Calculated properties

gas-phase dissociation SiCl3(NHtBu)⁺ → SiCl2(NHtBu) + Cl⁺ by ωB97M-V//ωB97X-D3(BJ) (remark: not checked against measurements) -> fragmentation energy at 0 K 8.95 eV
one Pd atom on free-standing monolayer 1H-MoSe2 with two neighbouring empty Se columns by HSE06+rVV10 on r2SCAN+rVV10 geometries (remark: not checked against measurements; leaving the opening costs more) -> through-sheet diffusion barrier from where the atom lands 0.22 eV
the reactant complex of the gas-phase reaction Mo(MeCp)(CO)(NO) + SiH3OH → MoH(OSiH3)(MeCp)(CO)(NO), singlet; second reactant: a molecular model of a lone silanol, in its smallest model; surface modeled: silica by ωB97X-D3(BJ) -> relative entropy at 298 K and 1 bar (vs. separated reactants) -184.2 J/(mol K), length of the additional Mo-Si bond between the two reactants 2.48 Å, Mayer bond order for the additional inter-reactant Mo-Si bond 0.76, length of the additional Mo-H bond between the two reactants 1.73 Å, Mayer bond order for the additional inter-reactant Mo-H bond 0.60, Hirshfeld fragment charge (first reactant) 0.15 e
amorphous In-Ga oxide (In:Ga = 3:1), O atom (bonded to 1 In and 2 Ga; 3.86 Å from the defect) at an O vacancy (charge +2; the missing O was bonded to 3 In and 1 Ga; nearest metals In at 2.2 Å, Ga at 2.3 Å, In at 2.3 Å, In at 2.8 Å and Ga at 3.1 Å) by DFT-r2SCAN (remark: not checked against measurements; a learned potential made the glass; without the cell's charged background, about 0.2 eV higher per unit of positive charge; with the core hole its sign may differ) -> initial-state O 1s binding energy relative to the average for oxygen in the defect-free film 0.42 eV, initial-state ΔBE(O 1s) vs. the same atom without the defect 0.41 eV
the reaction N2* → 2 N* on Si-terminated C49-TiSi2(021) (axes a < c < b) by RPBE//rev-vdW-DF2 (remark: not checked against measurements) -> reaction energy relative to isolated adsorbed species, without coadsorbate interactions -2.18 eV
amorphous SiO₂ surface with OH at an areal density of 4.1 nm⁻², O atom (in a molecule with no bond to the surface; bonded to C and Si) of intact adsorbed Si(nPr)(OMe)3, surface concentration Γ = 0.69 nm⁻² by r2SCAN ΔSCF on r2SCAN+rVV10 geometries (remark: its lab check passed, but had no case like this; one small patch, and a learned potential made the glass; the surface is metastable, as it has a lower form) -> BE(O 1s) relative to E_vac of the surface prior to adsorption (single-line experimental calibration) 537.89 eV, ΔEB(O 1s) relative to the substrate line -0.32 eV, O 1s BE shift from the substrate line (initial-state part only) -0.53 eV, final-state term of ΔEB(O 1s) relative to the substrate peak 0.21 eV
O vacancy near the (0001)-oriented 4H-SiC/Al₂O₃ interface, 0.8 Å into the amorphous Al2O3 from interface 1, the Si face, (0001), of 4H-SiC against Al2O3, at a site bonded to 1 Al + 1 Si, Fermi level at the VBM of 4H-SiC, against O2 molecules by DFT-r2SCAN (remark: one site in one model; a lower structure may be missing; not checked against measurements) -> formation energy for a defect charge of +2 4.43 eV
Mo₃Al in Pm-3n, #223, off-center substitutional Cl at the Mo site by LAK + defect scattering theory (remark: not checked against measurements) -> specific residual resistivity (dilute limit) 38.8 μΩ cm per at.%